{"compound": "orthorhombic Cu2CeLa3O8", "space_group": "#38", "system": "under an applied pressure of 6 GPa", "method": "BEEF-vdW", "magnetic moment [μB/atom]": 0.01}
{"compound": "rhombohedral Co3RuWTi", "space_group": "#160", "method": "mBEEF", "magnetic moment [μB/atom]": 0.80}
{"compound": "tetragonal CuPd2Fe", "space_group": "#139", "system": "AFM ↑↓↑↓", "method": "r2SCAN+SOC", "magnetic moment [μB/atom]": 0.00}
{"compound": "orthorhombic NiCoFe2Ge8", "space_group": "#71", "system": "(010)-plane biaxial strain: +1.6%, cell clamped out of plane", "method": "DFT-r2SCAN", "magnetic moment [μB/atom]": 0.13}
{"compound": "monoclinic TaVO4", "space_group": "#13", "method": "DFT-PBEsol", "magnetic moment [μB/atom]": 0.33}
{"compound": "monoclinic Fe6Pd", "space_group": "#12", "method": "DFT-r2SCAN", "magnetic moment [μB/atom]": 2.45}
{"compound": "orthorhombic NiInLi2F8", "space_group": "#65", "method": "DFT-r2SCAN", "magnetic moment [μB/atom]": 0.08}
{"compound": "tetragonal MnLiSb", "space_group": "#129", "method": "DFT-PBEsol", "remark": "not the ground state", "magnetic moment [μB/atom]": 1.27}
{"compound": "rhombohedral Fe3N2", "space_group": "#167", "system": "FM configuration", "method": "DFT-PBEsol", "magnetic moment [μB/atom]": 0.27}
{"compound": "Ni2GeO4", "space_group": "Fd-3m", "method": "DFT-HSE06", "magnetic moment [μB/atom]": 0.57}
{"compound": "Ni7Ir", "space_group": "P4/mmm", "method": "DFT-HSE06", "magnetic moment [μB/atom]": 0.88}
{"compound": "trigonal Co2Ir", "space_group": "#164", "system": "+2.4% isotropic strain within the (0001) plane", "method": "DFT (LDA)", "magnetic moment [μB/atom]": 0.00}
{"compound": "CuAl2-type FeGe2", "system": "shear strain of +3% between the [110] and [001] directions", "method": "DFT-PBEsol", "magnetic moment [μB/atom]": 0.36}
{"compound": "monoclinic Ni2MnRhSe8", "space_group": "#12", "method": "sX-LDA", "remark": "not the ground state", "magnetic moment [μB/atom]": 0.23}
{"compound": "tetragonal BiFeO4", "space_group": "#88", "system": "under an applied pressure of 3 GPa", "method": "DFT (LDA)", "magnetic moment [μB/atom]": 0.50}
{"compound": "CrFeSi2", "space_group": "Fm-3m", "method": "OFR2", "magnetic moment [μB/atom]": 0.39}
{"compound": "tetragonal Ga5PtU", "space_group": "#123", "method": "DFT (LDA)", "remark": "doubtful", "magnetic moment [μB/atom]": 0.08}
{"compound": "tetragonal Ga2Fe12SiGe", "space_group": "#139", "system": "ferromagnetic", "method": "optPBE-vdW", "magnetic moment [μB/atom]": 1.37}
{"compound": "rhombohedral ZrMnF6", "space_group": "#148", "method": "DFT-HSE06", "remark": "doubtful", "magnetic moment [μB/atom]": 0.62}
{"compound": "tetragonal MnMgRb2F6", "space_group": "#123", "system": "(001)-plane biaxial strain: +1.5%, cell clamped out of plane", "method": "DSH", "remark": "not the ground state", "magnetic moment [μB/atom]": 0.50}
{"compound": "hexagonal FeY8", "space_group": "#189", "method": "DFT-HSE06", "magnetic moment [μB/atom]": 0.22}
{"compound": "rhombohedral PtFe5Cr", "space_group": "#160", "system": "with the lattice vectors of CrFe5Ni", "method": "SOGGA11", "magnetic moment [μB/atom]": 0.20}
{"compound": "SrCu3Si4O12", "space_group": "Im-3", "method": "DFT-PBEsol", "magnetic moment [μB/atom]": 0.15}
{"compound": "trigonal MoV2Se4Te2", "space_group": "#156", "method": "rVV10", "magnetic moment [μB/atom]": 0.21}